Simulation summary

crystal & case & theory & e²qQ/h of ²⁷Al [MHz] & asymmetry parameter of the electric-field-gradient (EFG) tensor & net unpaired spin inside the atomic Voronoi polyhedron [electrons] & site-projected net spin of s character (PAW sphere) [electrons] & net p-electron spin within the atom's projector augmented-wave sphere [electrons] & integrated d spin density inside the atomic PAW sphere [electrons] \\
\hline
AlN & Ru atom occupying an Al lattice site (Ru$_{Al}$), charge +2, spin 1/2, about Cs symmetry, nucleus: Al with 4 N at 1.85 to 2.01 Å, 3.03 Å from the atom with the most spin & HSE06 & 13.0 & 0.28 & 0.012 & 0.002 & 0.006 & 0.003 \\